Calculated properties

NiCl<sub>2</sub> + SiH(CH<sub>3</sub>)<sub>3</sub> → NiHCl + SiCl(CH<sub>3</sub>)<sub>3</sub> (gas-phase ligand exchange); r²SCAN-D4//ωB97X-D3(BJ) (remark: not checked against measurements); reaction enthalpy ΔH<sub>r</sub> (298 K) 42.7 kJ/mol
the gas-phase oxidative addition Pt(CH3)2(CO)2 + CH3OH → PtH(CH3O)(CH3)2(CO)2; ωB97M-V//ωB97X-D3(BJ) (remark: this method missed its lab check on transition metals' reaction enthalpies; the path may end in a higher isomer of the product); reaction enthalpy ΔH<sub>r</sub> (298 K) 125.8 kJ/mol; reaction free energy ΔG at 100 °C and 1 bar 190.2 kJ/mol; reaction free energy ΔG at 200 °C and 1 bar 207.6 kJ/mol; reaction free energy ΔG at 300 °C and 1 bar 224.9 kJ/mol; reaction free energy ΔG at 400 °C and 1 bar 242.0 kJ/mol
protolysis reaction ReCl₅(g) + (CH₃)₂NNH₂(g) → Re(CH₃N(CH₃)NH)Cl₄(g) + HCl(g); r²SCAN-D4//ωB97X-D3(BJ) (remark: the same calculation in ωB97M-V missed its lab check on transition metals' reaction enthalpies; strong spin-orbit coupling is left out); reaction enthalpy ΔH<sub>r</sub> (298 K) -71.7 kJ/mol
protolysis reaction WBr₅(g) + CH₃CH(CH₃)OH(g) → W(CH₃CH(CH₃)O)Br₄(g) + HBr(g); r²SCAN-D4//ωB97X-D3(BJ) (remark: the same calculation in ωB97M-V missed its lab check on transition metals' reaction enthalpies; strong spin-orbit coupling is left out); reaction enthalpy ΔH<sub>r</sub> (298 K) -53.6 kJ/mol
the gas-phase ligand exchange Ru(CH3)Cp(CO)2 + GeH4 → RuHCp(CO)2 + GeH3CH3; PW6B95-D3(BJ)//ωB97X-D3(BJ) (remark: not checked against measurements); reaction enthalpy ΔH<sub>r</sub> (298 K) -54.0 kJ/mol
gas-phase oxidative addition Rh(C2H4)Cp + PH3 → RhH(C2H4)(PH2)Cp; CCSD(T)//ωB97X-D3(BJ) (remark: the same calculation in ωB97M-V missed its lab check on transition metals' reaction enthalpies); reaction enthalpy ΔH<sub>r</sub> (298 K) -137.3 kJ/mol
SiBr<sub>4</sub> + SiCl<sub>4</sub> → SiBr<sub>3</sub>Cl + SiBrCl<sub>3</sub> (gas-phase ligand exchange); PBE0-D3(BJ)//ωB97X-D3(BJ) (remark: not checked against measurements); reaction enthalpy ΔH<sub>r</sub> (298 K) 1.4 kJ/mol
reaction of Sn(OH)Cl with H<sub>2</sub>O to form Sn(OH)<sub>2</sub> and HCl in the gas phase; ωB97M-V//ωB97X-D3(BJ); reaction enthalpy ΔH<sub>r</sub> (298 K) 63.6 kJ/mol; reaction free energy ΔG at 100 °C and 1 bar 66.7 kJ/mol; reaction free energy ΔG at 200 °C and 1 bar 67.4 kJ/mol; reaction free energy ΔG at 300 °C and 1 bar 68.0 kJ/mol; reaction free energy ΔG at 400 °C and 1 bar 68.4 kJ/mol